Calculated properties

Q: What does LAK on r2SCAN geometries give for an O atom (neighbours In at 2.05 Å (which has 5 O), In at 2.05 Å (4 O), In at 2.19 Å (6 O); 3.08 Å from the defect) at an O vacancy with one H 2.4 Å away (charge 0; as H on metal; the missing O was bonded to 2 In and 1 Zn; the metals nearest to the vacant site are In at 1.9 Å, In at 2.3 Å, Zn at 2.4 Å, In at 3.2 Å and Zn at 3.3 Å) in low-density non-crystalline InGaZnO$_{4}$ (mass density 5.53 g/cm³) (remark: a learned potential made the glass; this form is never the stable one in HSE06)?
A: The net s spin on the atom (in its PAW sphere) is 0.004 electrons and the net p spin on the atom (in its PAW sphere) is 0.084 electrons.

Task: estimate the r2SCAN meta-GGA result for an O atom (neighbours Ga at 1.86 Å (which has 4 O), Ga at 1.87 Å (3 O), In at 2.35 Å (5 O); 3.45 Å from the defect) at an O vacancy holding one H (charge 0; as H on metal; the missing O was bonded to 3 In; nearest metals In at 2.0 Å, In at 2.1 Å, Ga at 2.4 Å, In at 2.6 Å and Ga at 3.1 Å) in non-crystalline In–Ga–Zn oxide with [In]:[Ga]:[Zn] = 2:3:1 (remark: a learned potential made the glass; it may ionize in a larger cell; this form is never the stable one in HSE06).
Answer: net s spin on the atom (in its PAW sphere) 0.006 electrons and net p spin on the atom (in its PAW sphere) 0.090 electrons

Q: What does HSE06 on r2SCAN geometries give for an In atom (neighbours O at 2.09, 2.14, 2.21 and 2.23 Å; H at 2.14 Å; nearest metal In at 3.17 Å; 1.76 Å from the defect) at an O vacancy with one H 3.1 Å away (charge 0; as H on metal; the missing O was bonded to 3 In and 1 Zn; the metals nearest to the vacant site are In at 1.8 Å, In at 2.2 Å, In at 2.2 Å, In at 3.4 Å and In at 3.5 Å) in indium zinc oxide (amorphous, 2 In per 1 Zn) (remark: a learned potential made the glass; the structure isn't a minimum in HSE06; this form is never the stable one in HSE06)?
A: The net s spin on the atom (in its PAW sphere) is 0.049 electrons, the net p spin on the atom (in its PAW sphere) is 0.042 electrons and the net d spin on the atom (in its PAW sphere) is 0.012 electrons.

Q: What does r2SCAN meta-GGA give for an In atom (neighbours O at 2.02, 2.15, 2.15, 2.23 and 2.37 Å; nearest metal Zn at 2.96 Å; 2.27 Å from the defect) at an O vacancy with one H 3.5 Å away (charge 0; as H on metal; the missing O was bonded to 1 In, 1 Ga and 2 Zn; the metals nearest to the vacant site are In at 1.7 Å, In at 2.2 Å, In at 2.3 Å, Zn at 2.9 Å and Ga at 3.4 Å) in amorphous In-Ga-Zn oxide (In:Ga:Zn = 4:2:3) (remark: a learned potential made the glass; this form is never the stable one in HSE06)?
A: The net s spin on the atom (in its PAW sphere) is 0.019 electrons, the net p spin on the atom (in its PAW sphere) is 0.028 electrons and the net d spin on the atom (in its PAW sphere) is 0.010 electrons.

Task: estimate the r2SCAN meta-GGA result for a Ga atom (neighbours O at 1.84, 1.84, 1.92, 1.94 and 2.10 Å; nearest metal Ga at 2.91 Å; 4.92 Å from the defect) at an O vacancy holding one H (charge 0; as H on metal; the missing O was bonded to 3 Ga; nearest metals Ga at 1.9 Å, Ga at 2.1 Å, Ga at 2.3 Å, Ga at 3.1 Å and Ga at 3.1 Å) in a-Ga$_{2}$O$_{3}$ (remark: a learned potential made the glass; this form is never the stable one in HSE06).
Answer: net s spin on the atom (in its PAW sphere) 0.009 electrons, net p spin on the atom (in its PAW sphere) 0.007 electrons and net d spin on the atom (in its PAW sphere) 0.002 electrons

Q: What does HSE06 on r2SCAN geometries give for an O atom (neighbours Ga at 1.88 Å (which has 3 O), Ga at 1.90 Å (4 O), Ga at 1.95 Å (4 O); 2.96 Å from the defect) at an O vacancy with one H 2.2 Å away (charge 0; as H on metal; the missing O was bonded to 2 In and 1 Ga; the metals nearest to the vacant site are Ga at 1.7 Å, In at 2.0 Å, In at 2.4 Å, Ga at 3.4 Å and Zn at 3.5 Å) in non-crystalline In–Ga–Zn oxide with [In]:[Ga]:[Zn] = 3:1:2 (remark: a learned potential made the glass; this form is never the stable one in HSE06)?
A: The net s spin on the atom (in its PAW sphere) is 0.005 electrons and the net p spin on the atom (in its PAW sphere) is 0.039 electrons.

Task: estimate the HSE06 on r2SCAN geometries result for an In atom (neighbours O at 2.09, 2.09, 2.12, 2.25, 2.37 and 2.63 Å; nearest metal Zn at 3.10 Å; 4.82 Å from the defect) at an O vacancy with one H 2.2 Å away (charge 0; as H on metal; the missing O was bonded to 2 In and 1 Ga; the metals nearest to the vacant site are In at 1.7 Å, Ga at 1.9 Å, In at 2.9 Å, Zn at 3.2 Å and In at 3.4 Å) in non-crystalline In–Ga–Zn oxide with [In]:[Ga]:[Zn] = 3:1:1 (remark: a learned potential made the glass; it may ionize in a larger cell; this form is never the stable one in HSE06).
Answer: net s spin on the atom (in its PAW sphere) 0.006 electrons, net p spin on the atom (in its PAW sphere) 0.002 electrons and net d spin on the atom (in its PAW sphere) 0.000 electrons

Task: estimate the HSE06 on r2SCAN geometries result for an O atom (neighbours Ga at 1.92 Å (which has 4 O), Ga at 2.00 Å (4 O), Ga at 2.05 Å (5 O), Zn at 2.20 Å (4 O); 2.88 Å from the defect) at an O vacancy (charge +1; the missing O was bonded to 3 Ga; nearest metals Ga at 1.6 Å, Ga at 2.1 Å, Ga at 2.2 Å, Ga at 3.1 Å and Zn at 3.3 Å) in gallium zinc oxide (amorphous, 2 Ga per 1 Zn) (remark: a learned potential made the glass; this form is never the stable one in HSE06).
Answer: net s spin on the atom (in its PAW sphere) 0.004 electrons and net p spin on the atom (in its PAW sphere) 0.044 electrons

Task: estimate the HSE06 on r2SCAN geometries result for a Ga atom (neighbours O at 1.90, 1.91, 1.95, 1.96 and 1.98 Å; nearest metal Ga at 2.81 Å; 2.91 Å from the defect) at an O vacancy holding one H (charge 0; as H on metal; the missing O was bonded to 3 Ga; nearest metals Ga at 1.5 Å, Ga at 2.9 Å, Ga at 3.1 Å, Ga at 3.2 Å and Ga at 3.3 Å) in amorphous Ga-Zn oxide (Ga:Zn = 5:1) (remark: a learned potential made the glass; this form is never the stable one in HSE06).
Answer: net s spin on the atom (in its PAW sphere) 0.005 electrons, net p spin on the atom (in its PAW sphere) 0.005 electrons and net d spin on the atom (in its PAW sphere) 0.001 electrons

Task: estimate the r2SCAN meta-GGA result for a Ga atom (neighbours O at 1.84, 1.89 and 1.91 Å; nearest metal Ga at 2.76 Å; 1.7 Å from the defect) with the most spin in its sphere at an O vacancy (charge +1; the missing O was bonded to 1 Ga and 3 Zn; nearest metals Ga at 1.7 Å, Zn at 2.0 Å, Zn at 2.6 Å, Zn at 2.8 Å and Ga at 3.2 Å) in gallium zinc oxide (amorphous, 1 Ga per 5 Zn) (remark: a learned potential made the glass; this form is never the stable one in HSE06).
Answer: net s spin on the atom (in its PAW sphere) 0.104 electrons, net p spin on the atom (in its PAW sphere) 0.116 electrons and net d spin on the atom (in its PAW sphere) 0.006 electrons

Q: What does LAK on r2SCAN geometries give for an In atom (neighbours O at 2.03, 2.07, 2.12, 2.15 and 2.16 Å; nearest metal In at 3.14 Å; 4.92 Å from the defect) at an O vacancy with one H 3.2 Å away (charge 0; as H on metal; the missing O was bonded to 2 Ga and 1 Zn; the metals nearest to the vacant site are Ga at 1.8 Å, In at 1.9 Å, Zn at 1.9 Å, Ga at 3.2 Å and Ga at 3.3 Å) in non-crystalline In–Ga–Zn oxide with [In]:[Ga]:[Zn] = 2:1:1 (remark: a learned potential made the glass; this form is never the stable one in HSE06)?
A: The net s spin on the atom (in its PAW sphere) is 0.003 electrons, the net p spin on the atom (in its PAW sphere) is 0.001 electrons and the net d spin on the atom (in its PAW sphere) is 0.001 electrons.